When HfTiO4 in Cmmm (on the lattice of GeTiO4) is calculated with DFT (PBEsol), the mean distance to the nearest neighbour is 1.893 Å and the mean distance from the Hf site to its 6 nearest neighbours is 1.987 Å.
We ran PBE+D3 on Al2Se2ClBr in Pmm2 (-1.2% biaxial strain in the (001) plane) and found that its theoretical band gap is 1.06 eV.